Simulation summary

With vdW-DF-C09, we obtain for Ti$_2$HfCN$_2$ (space group I4/mmm) a density of states within about 0.2 eV of the Fermi energy of 0.364 states/eV per atom. With PBEsol, we obtain for TiGe (space group P6$_3$/mmc) a density of states within about 0.2 eV of the Fermi energy of 0.285 states/eV per atom.